Ni7Cu5 [Pmm2]
functional: r2SCAN meta-GGA
lattice parameter a: 2.481 Å
b lattice parameter: 7.472 Å
lattice constant c: 7.029 Å

NaLuSe2 [R-3m], (11-20) surface, 8.0 Å film
functional: r2SCAN+SOC
ionization potential (IP): 5.22 eV

NbFeF<sub>6</sub> [Fm-3m]
functional: HSE06 hybrid DFT
maximum local spin moment: 3.747 Bohr magnetons

GaFe<sub>2</sub>Ti<sub>3</sub> [P4/mmm], (1 0 1)-oriented surface, 8.3 Å thick film
functional: mBEEF
remark: doubtful: it includes the strain energy of another functional's geometry
E<sub>surf</sub>: 2.31 J m⁻²